| Crystal | Space group | Method | Result |
|---|---|---|---|
| Ru2Sc3Y2 | C2/m | DFT-r2SCAN | partial DOS of Y 4d states at EF per eV and Y atom 0.92; partial DOS of Sc 3d states at EF per eV and Sc atom 0.99; partial DOS of Ru 4d states at EF per eV and Ru atom 0.32 |
| Rh2NiMn3As3 | Amm2 | DFT-r2SCAN | partial DOS of Mn 3d states at EF per eV and Mn atom 0.31; partial DOS of Ni 3d states at EF per eV and Ni atom 0.48; partial DOS of Rh 4d states at EF per eV and Rh atom 0.54; partial DOS of As 4s states at EF per eV and As atom 0.041; partial DOS of As 4p states at EF per eV and As atom 0.29 |
| PtPd8Fe2 | C2/m | DFT-r2SCAN | partial DOS of Fe 3d states at EF per eV and Fe atom 0.54; partial DOS of Pd 4d states at EF per eV and Pd atom 0.48; partial DOS of Pt 5d states at EF per eV and Pt atom 0.73 |
| PtRh2W2 | C2/c | DFT-r2SCAN | partial DOS of W 5d states at EF per eV and W atom 0.75; partial DOS of Rh 4d states at EF per eV and Rh atom 0.55; partial DOS of Pt 5d states at EF per eV and Pt atom 0.37 |
| ZnCo2Mn | P4/mmm | DFT-r2SCAN | partial DOS of Mn 3d states at EF per eV and Mn atom 1.31; partial DOS of Co 3d states at EF per eV and Co atom 1.22; partial DOS of Zn 3d states at EF per eV and Zn atom 0.036 |
| SnPd2BaAs | P4/nmm | DFT-r2SCAN | partial DOS of Ba 5d states at EF per eV and Ba atom 0.45; partial DOS of Pd 4d states at EF per eV and Pd atom 0.36; partial DOS of Sn 5s states at EF per eV and Sn atom 0.069; partial DOS of Sn 5p states at EF per eV and Sn atom 0.40; partial DOS of As 4s states at EF per eV and As atom 0.032; partial DOS of As 4p states at EF per eV and As atom 0.69 |
| BaAuIn2Sn | I4mm | DFT-r2SCAN | partial DOS of Ba 5d states at EF per eV and Ba atom 0.33; partial DOS of Au 5d states at EF per eV and Au atom 0.071; partial DOS of In 5s states at EF per eV and In atom 0.092; partial DOS of In 5p states at EF per eV and In atom 0.28; partial DOS of Sn 5s states at EF per eV and Sn atom 0.015; partial DOS of Sn 5p states at EF per eV and Sn atom 0.36 |
| Ca2RhIr3P4 | P-4m2 | DFT-r2SCAN | partial DOS of Ca 3d states at EF per eV and Ca atom 0.22; partial DOS of Rh 4d states at EF per eV and Rh atom 0.52; partial DOS of Ir 5d states at EF per eV and Ir atom 0.33; partial DOS of P 3p states at EF per eV and P atom 0.25 |
| GaSc3O | Cmcm | DFT-r2SCAN | partial DOS of Sc 3d states at EF per eV and Sc atom 0.90; partial DOS of Ga 4s states at EF per eV and Ga atom 0.017; partial DOS of Ga 4p states at EF per eV and Ga atom 0.21; partial DOS of O 2p states at EF per eV and O atom 0.021 |
| PtIrLa4 | C2/c | DFT-r2SCAN | partial DOS of La 5d states at EF per eV and La atom 1.09; partial DOS of La 4f states at EF per eV and La atom 0.097; partial DOS of Ir 5d states at EF per eV and Ir atom 0.20; partial DOS of Pt 5d states at EF per eV and Pt atom 0.11 |
| Pt8Rh3Ni2 | P-1 | DFT-r2SCAN | partial DOS of Ni 3d states at EF per eV and Ni atom 1.18; partial DOS of Rh 4d states at EF per eV and Rh atom 1.52; partial DOS of Pt 5d states at EF per eV and Pt atom 1.03 |
| RuCoSi | P4/nmm | DFT-r2SCAN | partial DOS of Co 3d states at EF per eV and Co atom 0.90; partial DOS of Ru 4d states at EF per eV and Ru atom 0.83; partial DOS of Si 3p states at EF per eV and Si atom 0.18 |
| Ba2AgZn3Sb4 | P-4m2 | r²SCAN+rVV10 | partial DOS of Ba 5d states at EF per eV and Ba atom 0.16; partial DOS of Ag 4d states at EF per eV and Ag atom 0.015; partial DOS of Zn 3d states at EF per eV and Zn atom 0.007; partial DOS of Sb 5s states at EF per eV and Sb atom 0.021; partial DOS of Sb 5p states at EF per eV and Sb atom 0.30 |
| GaHf5Sb3 | P63/mcm | DFT-r2SCAN | partial DOS of Hf 5d states at EF per eV and Hf atom 0.50; partial DOS of Ga 4s states at EF per eV and Ga atom 0.012; partial DOS of Ga 4p states at EF per eV and Ga atom 0.11; partial DOS of Sb 5s states at EF per eV and Sb atom 0.014; partial DOS of Sb 5p states at EF per eV and Sb atom 0.079 |
| Ag3OsI2Br6 | C2/m | r²SCAN+rVV10 | partial DOS of Ag 4d states at EF per eV and Ag atom 0.11; partial DOS of Os 5d states at EF per eV and Os atom 0.76; partial DOS of I 5p states at EF per eV and I atom 0.27; partial DOS of Br 4p states at EF per eV and Br atom 0.11 |
| Y5Si3 | I4/mcm | DFT-r2SCAN | partial DOS of Y 4d states at EF per eV and Y atom 1.26; partial DOS of Si 3p states at EF per eV and Si atom 0.16 |
| Au2LaSi | Cmcm | DFT-r2SCAN | partial DOS of La 5d states at EF per eV and La atom 0.61; partial DOS of La 4f states at EF per eV and La atom 0.090; partial DOS of Au 5d states at EF per eV and Au atom 0.13; partial DOS of Si 3p states at EF per eV and Si atom 0.63 |
| GaMg3 | Pm-3m | DFT-r2SCAN | partial DOS of Ga 4s states at EF per eV and Ga atom 0.052; partial DOS of Ga 4p states at EF per eV and Ga atom 0.67 |
| Pd6TiMg5 | Cmmm | DFT-r2SCAN | partial DOS of Ti 3d states at EF per eV and Ti atom 1.44; partial DOS of Pd 4d states at EF per eV and Pd atom 0.22 |
| VW2Cr | P4/mmm | DFT-r2SCAN | partial DOS of V 3d states at EF per eV and V atom 0.57; partial DOS of W 5d states at EF per eV and W atom 0.26; partial DOS of Cr 3d states at EF per eV and Cr atom 0.40 |
| TiFePt6 | P4/mmm | DFT-r2SCAN | partial DOS of Ti 3d states at EF per eV and Ti atom 0.16; partial DOS of Fe 3d states at EF per eV and Fe atom 0.28; partial DOS of Pt 5d states at EF per eV and Pt atom 0.53 |
| Co3LaP2 | Pmmn | DFT-r2SCAN | partial DOS of La 5d states at EF per eV and La atom 0.49; partial DOS of La 4f states at EF per eV and La atom 0.088; partial DOS of Co 3d states at EF per eV and Co atom 0.65; partial DOS of P 3p states at EF per eV and P atom 0.23 |
| In2ZrLa | P4/mmm | DFT-r2SCAN | partial DOS of La 5d states at EF per eV and La atom 0.75; partial DOS of La 4f states at EF per eV and La atom 0.15; partial DOS of Zr 4d states at EF per eV and Zr atom 1.42; partial DOS of In 5s states at EF per eV and In atom 0.035; partial DOS of In 5p states at EF per eV and In atom 0.28 |
| Al3Pd4Mg | P4/mmm | DFT-r2SCAN | partial DOS of Pd 4d states at EF per eV and Pd atom 0.21; partial DOS of Al 3p states at EF per eV and Al atom 0.37 |
| La2MgIr3Sb4 | P-4m2 | DFT-r2SCAN | partial DOS of La 5d states at EF per eV and La atom 0.39; partial DOS of La 4f states at EF per eV and La atom 0.097; partial DOS of Ir 5d states at EF per eV and Ir atom 0.38; partial DOS of Sb 5s states at EF per eV and Sb atom 0.040; partial DOS of Sb 5p states at EF per eV and Sb atom 0.21 |
| Hf2Sb3Te | Cm | r²SCAN+rVV10 | partial DOS of Hf 5d states at EF per eV and Hf atom 0.55; partial DOS of Sb 5s states at EF per eV and Sb atom 0.014; partial DOS of Sb 5p states at EF per eV and Sb atom 0.33; partial DOS of Te 5s states at EF per eV and Te atom 0.005; partial DOS of Te 5p states at EF per eV and Te atom 0.096 |
| Ru2MnV | Fm-3m | DFT-r2SCAN | partial DOS of V 3d states at EF per eV and V atom 0.47; partial DOS of Mn 3d states at EF per eV and Mn atom 0.36; partial DOS of Ru 4d states at EF per eV and Ru atom 0.71 |
| Ti3Zn2Sn | Cmmm | DFT-r2SCAN | partial DOS of Ti 3d states at EF per eV and Ti atom 0.40; partial DOS of Zn 3d states at EF per eV and Zn atom 0.008; partial DOS of Sn 5s states at EF per eV and Sn atom 0.005; partial DOS of Sn 5p states at EF per eV and Sn atom 0.068 |
| Al4ZnCa3 | Pmmn | DFT-r2SCAN | partial DOS of Ca 3d states at EF per eV and Ca atom 0.25; partial DOS of Zn 3d states at EF per eV and Zn atom 0.006; partial DOS of Al 3p states at EF per eV and Al atom 0.21 |
| Mn4Se5S | C2/m | DFT-r2SCAN | partial DOS of Mn 3d states at EF per eV and Mn atom 0.15; partial DOS of Se 4p states at EF per eV and Se atom 0.35; partial DOS of S 3p states at EF per eV and S atom 0.34 |
| Ti3NTe | Cmcm | DFT-r2SCAN | partial DOS of Ti 3d states at EF per eV and Ti atom 1.14; partial DOS of N 2p states at EF per eV and N atom 0.060; partial DOS of Te 5s states at EF per eV and Te atom 0.022; partial DOS of Te 5p states at EF per eV and Te atom 0.11 |
| Sc5Pt4Au | P4/mmm | DFT-r2SCAN | partial DOS of Sc 3d states at EF per eV and Sc atom 0.57; partial DOS of Pt 5d states at EF per eV and Pt atom 0.26; partial DOS of Au 5d states at EF per eV and Au atom 0.085 |